An O atom (of a hydroxyl; neighbours In at 2.07 Å (which has 6 O), In at 2.26 Å (6 O); H at 0.984 Å; 0.98 Å from the defect) at interstitial H (charge +1; as a hydroxyl; nearest metals Ga at 2.4 Å, In at 2.6 Å, In at 2.9 Å, In at 3.1 Å and In at 3.3 Å) in amorphous phase of In-Ga-Zn-O with 10:1:1 cation stoichiometry (1 eV broadening, energy scale calibrated to ZnO's measured peak) was studied in r2SCAN with half a core hole (remark: not checked against measurements; a learned potential made the glass; includes a lasting rearrangement of the glass), where its peak cross-section of the O K-edge absorption (1st of 2 peaks) equals 0.87 Mb and its peak cross-section of the O K-edge absorption (2nd of 2 peaks) equals 1.09 Mb.

Within LAK with a full core hole on r2SCAN geometries, an O atom (neighbours Zn at 1.93 Å (which has 5 O), In at 2.10 Å (6 O), In at 2.12 Å (6 O)) in amorphous phase of In-Ga-Zn-O with 1:3:2 cation stoichiometry (defect-free, quenched sample 3, 1 eV broadening, energy scale calibrated to ZnO's measured peak) (remark: not checked against measurements; a learned potential made the glass) is found to have a peak cross-section of the O K-edge absorption (1st of 4 peaks) of 0.73 Mb, a peak cross-section of the O K-edge absorption (2nd of 4 peaks) of 0.93 Mb, a peak cross-section of the O K-edge absorption (3rd of 4 peaks) of 0.59 Mb and a peak cross-section of the O K-edge absorption (4th of 4 peaks) of 0.44 Mb.

An O atom (neighbours Ga at 1.83 Å (which has 5 O), Zn at 2.03 Å (4 O), In at 2.14 Å (6 O), In at 2.25 Å (5 O); 3.19 Å from the defect) at an O vacancy (charge 0; the missing O was bonded to 2 In and 1 Ga; nearest metals Ga at 1.6 Å, In at 1.8 Å, In at 2.4 Å, Ga at 3.3 Å and Zn at 3.4 Å) in non-crystalline InGaZnO4 formed by cooling at 3 kelvin per picosecond (1 eV broadening, energy scale calibrated to ZnO's measured peak) was studied in LAK with a full core hole on r2SCAN geometries (remark: not checked against measurements; a learned potential made the glass), where its peak cross-section of the O K-edge absorption (1st of 2 peaks) equals 1.21 Mb and its peak cross-section of the O K-edge absorption (2nd of 2 peaks) equals 0.68 Mb.

Within r2SCAN with a full core hole, an O atom (neighbours Ga at 1.87 Å (which has 5 O), Zn at 1.92 Å (4 O), In at 2.04 Å (5 O); 2.71 Å from the defect) at an O vacancy (charge 0; the missing O was bonded to 1 In and 2 Ga; nearest metals In at 1.6 Å, Ga at 1.7 Å, Ga at 2.1 Å, Ga at 3.5 Å and Ga at 3.7 Å) in amorphous phase of In-Ga-Zn-O with 1:2:1 cation stoichiometry (1 eV broadening, energy scale calibrated to ZnO's measured peak) (remark: not checked against measurements; a learned potential made the glass) is found to have a peak cross-section of the O K-edge absorption (1st of 3 peaks) of 0.80 Mb, a peak cross-section of the O K-edge absorption (2nd of 3 peaks) of 0.79 Mb and a peak cross-section of the O K-edge absorption (3rd of 3 peaks) of 0.39 Mb.

Within LAK with a full core hole on r2SCAN geometries, an O atom (neighbours Ga at 1.88 Å (which has 5 O), Zn at 1.92 Å (4 O), In at 2.10 Å (5 O)) in amorphous In-Ga-Zn oxide (In:Ga:Zn = 1:1:2) (defect-free, quenched sample 1, 1 eV broadening, energy scale calibrated to ZnO's measured peak) (remark: not checked against measurements; a learned potential made the glass) is found to have a peak cross-section of the O K-edge absorption (1st of 5 peaks) of 0.92 Mb, a peak cross-section of the O K-edge absorption (2nd of 5 peaks) of 0.65 Mb, a peak cross-section of the O K-edge absorption (3rd of 5 peaks) of 0.54 Mb, a peak cross-section of the O K-edge absorption (4th of 5 peaks) of 0.77 Mb and a peak cross-section of the O K-edge absorption (5th of 5 peaks) of 0.57 Mb.

Within LAK with a full core hole on r2SCAN geometries, an O atom (neighbours Zn at 2.04 Å (which has 4 O), In at 2.15 Å (5 O), In at 2.18 Å (5 O), In at 2.26 Å (6 O)) in amorphous In-Zn-O with In:Zn = 1:3 (defect-free, quenched sample 4, 1 eV broadening, energy scale calibrated to ZnO's measured peak) (remark: not checked against measurements; a learned potential made the glass) is found to have a peak cross-section of the O K-edge absorption (1st of 3 peaks) of 1.25 Mb, a peak cross-section of the O K-edge absorption (2nd of 3 peaks) of 0.71 Mb and a peak cross-section of the O K-edge absorption (3rd of 3 peaks) of 0.35 Mb.

An O atom (neighbours In at 2.06 Å (which has 5 O), In at 2.09 Å (5 O), In at 2.15 Å (5 O)) in amorphous phase of In-Ga-Zn-O with 3:1:1 cation stoichiometry (defect-free, quenched sample 1, 1 eV broadening, energy scale calibrated to ZnO's measured peak) was studied in LAK with a full core hole on r2SCAN geometries (remark: not checked against measurements; a learned potential made the glass), where its peak cross-section of the O K-edge absorption (1st of 2 peaks) equals 1.02 Mb and its peak cross-section of the O K-edge absorption (2nd of 2 peaks) equals 0.44 Mb.

Within r2SCAN with half a core hole, an O atom (neighbours Ga at 1.86 Å (which has 4 O), Zn at 2.03 Å (4 O), Zn at 2.07 Å (4 O), In at 2.30 Å (4 O); 2.62 Å from the defect) at an O vacancy (charge 0; the missing O was bonded to 1 In, 1 Ga and 2 Zn; nearest metals Ga at 1.6 Å, In at 1.7 Å, Zn at 2.4 Å, Zn at 2.5 Å and Zn at 3.5 Å) in amorphous In-Ga-Zn oxide (In:Ga:Zn = 4:1:1) (1 eV broadening, energy scale calibrated to ZnO's measured peak) (remark: not checked against measurements; a learned potential made the glass) is found to have a peak cross-section of the O K-edge absorption (the only peak) of 1.21 Mb.

An O atom (neighbours Ga at 1.85 Å (which has 4 O), Ga at 1.89 Å (4 O), Ga at 2.05 Å (5 O); 3.57 Å from the defect) at an O vacancy (charge 0; the missing O was bonded to 2 Ga; nearest metals Ga at 1.3 Å, Ga at 1.6 Å, Ga at 3.0 Å, Ga at 3.5 Å and Ga at 3.7 Å) in Ga2O3 in the amorphous phase (1 eV broadening, energy scale calibrated to ZnO's measured peak) was studied in r2SCAN with half a core hole (remark: not checked against measurements; a learned potential made the glass; includes a lasting rearrangement of the glass), where its peak cross-section of the O K-edge absorption (1st of 5 peaks) equals 1.05 Mb, its peak cross-section of the O K-edge absorption (2nd of 5 peaks) equals 0.97 Mb, its peak cross-section of the O K-edge absorption (3rd of 5 peaks) equals 1.05 Mb, its peak cross-section of the O K-edge absorption (4th of 5 peaks) equals 1.05 Mb and its peak cross-section of the O K-edge absorption (5th of 5 peaks) equals 0.39 Mb.

Within LAK with a full core hole on r2SCAN geometries, an O atom (neighbours Zn at 1.93 Å (which has 4 O), Zn at 1.99 Å (4 O), Ga at 2.06 Å (5 O), In at 2.12 Å (6 O)) in amorphous phase of In-Ga-Zn-O with 1:3:6 cation stoichiometry (defect-free, quenched sample 4, 1 eV broadening, energy scale calibrated to ZnO's measured peak) (remark: not checked against measurements; a learned potential made the glass) is found to have a peak cross-section of the O K-edge absorption (1st of 3 peaks) of 0.97 Mb, a peak cross-section of the O K-edge absorption (2nd of 3 peaks) of 0.86 Mb and a peak cross-section of the O K-edge absorption (3rd of 3 peaks) of 0.73 Mb.

An O atom (neighbours Zn at 1.85 Å (which has 4 O), In at 2.13 Å (6 O), In at 2.19 Å (6 O); 3.82 Å from the defect) at an O vacancy (charge 0; the missing O was bonded to 4 In; nearest metals In at 1.7 Å, In at 2.2 Å, In at 2.3 Å, In at 2.6 Å and Zn at 3.1 Å) in amorphous In-Zn oxide (In:Zn = 1:1) (1 eV broadening, energy scale calibrated to ZnO's measured peak) was studied in r2SCAN with half a core hole (remark: not checked against measurements; a learned potential made the glass; includes a lasting rearrangement of the glass), where its peak cross-section of the O K-edge absorption (1st of 4 peaks) equals 1.02 Mb, its peak cross-section of the O K-edge absorption (2nd of 4 peaks) equals 0.76 Mb, its peak cross-section of the O K-edge absorption (3rd of 4 peaks) equals 0.53 Mb and its peak cross-section of the O K-edge absorption (4th of 4 peaks) equals 0.55 Mb.

Within r2SCAN with half a core hole, an O atom (neighbours Zn at 1.92 Å (which has 4 O), Zn at 2.00 Å (4 O), Zn at 2.01 Å (4 O), Zn at 2.05 Å (4 O); 2.42 Å from the defect) at an O vacancy (charge +2; the missing O was bonded to 1 Ga and 3 Zn; nearest metals Zn at 2.2 Å, Zn at 2.4 Å, Ga at 2.4 Å, Zn at 2.6 Å and Ga at 3.1 Å) in amorphous phase of In-Ga-Zn-O with 1:1:4 cation stoichiometry (1 eV broadening, energy scale calibrated to ZnO's measured peak) (remark: not checked against measurements; a learned potential made the glass) is found to have a peak cross-section of the O K-edge absorption (1st of 5 peaks) of 1.16 Mb, a peak cross-section of the O K-edge absorption (2nd of 5 peaks) of 1.09 Mb, a peak cross-section of the O K-edge absorption (3rd of 5 peaks) of 0.97 Mb, a peak cross-section of the O K-edge absorption (4th of 5 peaks) of 0.50 Mb and a peak cross-section of the O K-edge absorption (5th of 5 peaks) of 0.50 Mb.